formula & symmetry & theory & EFG Vzz (Na) [×10²¹ V/m²] & Na quadrupolar asymmetry parameter ηQ & Na quadrupolar coupling constant CQ (absolute value) [MHz] & highest zero-field quadrupole resonance frequency of the Na nuclei [MHz] & EFG Vzz (Tl) [×10²¹ V/m²] & Tl quadrupolar asymmetry parameter ηQ \\
\hline
CaTlNaO3 & No. 11 & r2SCAN meta-GGA & -0.20 & 0.29 & 0.503 & 0.255 & 13.1 & 0.85 \\